Computed values

According to PBEsol ΔSCF on r²SCAN+rVV10 geometries, an O atom (bonded to C; 4.7 Å above the adsorbate-free surface's top heavy atom) of intact adsorbed Mo(CO)6 on hydroxylated (0001) surface of wurtzite ZnO with 5.6 bridging OH groups per nm² (θ = 0.92 nm⁻²) (remark: its lab check passed, but had no case like this; the slab has an unscreened polarization field; the slab's own field lowers the top's lines by roughly 0.2 eV against the substrate's; a bond of the surface opens) has an O 1s binding energy (referenced to the vacuum level of the adsorbate-free surface, calibrated to one measured line) of 535.81 eV and an O 1s relative binding energy (substrate line set to zero) of 2.29 eV.
At the r²SCAN ΔSCF on r²SCAN+rVV10 geometries level, a surface O atom (bonded to 2 Hf, and to Ta of the adsorbate; 0.2 Å below the adsorbate-free surface's top heavy atom) beside the adsorbed product of the step O-H* + Ta(NMe2)5 → O-Ta(NMe2)4* + HNMe2 on hydroxylated (001) face of monoclinic-phase HfO$_2$ bearing 7.6 bridging OH groups per square nanometer (θ = 0.95 nm⁻²) (remark: its lab check passed, but had no case like this; the product may have lower forms) shows an O 1s binding energy (referenced to the vacuum level of the adsorbate-free surface, calibrated to one measured line) of 535.04 eV, an O 1s relative binding energy (substrate line set to zero) of -0.26 eV, an O 1s core-level shift excluding final-state screening, relative to the same line of the substrate of -0.15 eV and an O 1s final-state shift vs. the substrate line of -0.11 eV.
At the HSE06 ΔSCF on r²SCAN+rVV10 geometries level, an O atom (bonded to H and C; donating an H bond to O) of intact adsorbed hexafluoroacetylacetone (enol) on amorphous Al$_2$O$_3$ bearing 7.2 fluorine atoms per square nanometer (θ = 0.90 nm⁻²) (remark: its lab check passed, but had no case like this; one small patch, and a learned potential made the glass; the surface is metastable, as it has a lower form) shows an O 1s binding energy (referenced to the vacuum level of the adsorbate-free surface, calibrated to one measured line) of 540.60 eV and an O 1s relative binding energy (substrate line set to zero) of 2.88 eV.
According to r²SCAN ΔSCF on r²SCAN+rVV10 geometries, a surface O atom (bonded to 2 Ga, and to Zn of the adsorbate; 2.0 Å below the adsorbate-free surface's top heavy atom) beside the adsorbed product of the step O-ZnEt* + H2O → O-Zn(OH)* + C2H6 (earlier: ZnEt2 binds at O-H and loses Et as C2H6) on OH-terminated β-Ga$_2$O$_3$(010) with 5.8 terminal and 5.8 bridging hydroxyls per nm² (θ = 0.73 nm⁻²) (remark: its lab check passed, but had no case like this; the product may have lower forms) has an O 1s binding energy (referenced to the vacuum level of the adsorbate-free surface, calibrated to one measured line) of 535.27 eV, an O 1s relative binding energy (substrate line set to zero) of -0.47 eV, an O 1s core-level shift excluding final-state screening, relative to the same line of the substrate of -0.73 eV and an O 1s final-state shift vs. the substrate line of 0.26 eV.
According to HSE06 ΔSCF on r²SCAN+rVV10 geometries, an O atom (bonded to C and Hf; one of 4 alike) of intact adsorbed Hf(OEt)4 on CH$_3$-functionalized a-SiO$_2$ with 4.1 Si-CH$_3$ sites per nm² (θ = 0.34 nm⁻²) (remark: its lab check passed, but had no case like this; one small patch, and a learned potential made the glass) has an O 1s binding energy (referenced to the vacuum level of the adsorbate-free surface, calibrated to one measured line) of 535.69 eV and an O 1s relative binding energy (substrate line set to zero) of -1.59 eV.